Computed values

compound, system, theory, remark, initial-state ΔBE(In 1s) vs. the In mean in the defect-free film [eV], "In 1s binding energy shift in the initial-state approximation, relative to the same atom without the defect [eV]"
a-InGaZnO4 (cooling rate 3 K/ps), "In atom (neighbours O at 2.03, 2.09, 2.20, 2.24 and 2.34 Å; nearest metal Zn at 2.88 Å; 2.65 Å from the defect) at interstitial H (charge +1; as a hydroxyl; nearest metals Zn at 2.5 Å, Zn at 2.6 Å, In at 2.7 Å, Zn at 2.9 Å and Zn at 3.0 Å)", r²SCAN, "not checked against measurements; a learned potential made the glass; without the cell's charged background, about 0.2 eV higher per unit of positive charge; with the core hole its sign may differ", 0.68, 0.25